DFT results

Crystal	Method	Work function [eV]
bare (100)-oriented copper surface	PBEsol on r²SCAN+rVV10 geometries	4.68